MgHg$_{3}$S$_{2}$Te$_{2}$ [Pm]; PET-OMAD-S (machine-learned potential); formation energy from the elements: -0.34 eV atom⁻¹
TaW$_{2}$S$_{2}$Se$_{4}$ [P3m1]; rVV10; formation energy from the elements: -0.51 eV atom⁻¹
CoMoCu [P4/nmm]; r2SCAN meta-GGA; formation energy from the elements: 0.27 eV atom⁻¹
InGaV$_{2}$O$_{8}$ [C2/m]; DFT (PBEsol); formation energy from the elements: -2.16 eV atom⁻¹
Zr$_{3}$MoIr$_{2}$ [Cmmm]; DFT (PBEsol); formation energy from the elements: -0.63 eV atom⁻¹
NaLa$_{2}$TlTe$_{4}$ [P2/m]; HSE06 hybrid DFT; formation energy from the elements: -1.47 eV atom⁻¹
Zn$_{4}$HgSeTe$_{4}$ [I$\bar{4}$]; r2SCAN+rVV10 (remark: doubtful: it includes the strain energy of another functional's geometry); formation energy from the elements: -0.50 eV atom⁻¹
Fr$_{3}$AtI$_{2}$Br$_{3}$Cl$_{3}$ [Cm]; PET-MAD-S 1.6 (machine-learned potential); formation energy from the elements: -1.35 eV atom⁻¹
MnCrAlB$_{2}$ [C2/m]; DFT (PBEsol); formation energy from the elements: -0.53 eV atom⁻¹
TaMoGe2Si2 [Amm2]; HSE06 hybrid DFT (remark: doubtful: it includes the strain energy of another functional's geometry); formation energy from the elements: -0.30 eV atom⁻¹
LiCaCoH$_{6}$ [F$\bar{4}$3m]; LAK; formation energy from the elements: -0.47 eV atom⁻¹
La6As2PSb3 [C2/m]; DFT-LDA (remark: doubtful: it includes the strain energy of another functional's geometry); formation energy from the elements: -1.38 eV atom⁻¹
Ti4NbCo5 [P4/mmm]; r2SCAN meta-GGA (remark: doubtful: it includes the strain energy of another functional's geometry); formation energy from the elements: -0.32 eV atom⁻¹
CoAgGaSe2S [P1]; DFT (PBEsol) (remark: not the ground state); formation energy from the elements: -0.27 eV atom⁻¹
MgTiIrPt [I$\bar{4}$m2]; r2SCAN meta-GGA; formation energy from the elements: -0.89 eV atom⁻¹
Cu$_{4}$SnPbS$_{6}$ [Cm]; DFT-LDA (remark: doubtful: it includes the strain energy of another functional's geometry); formation energy from the elements: -0.37 eV atom⁻¹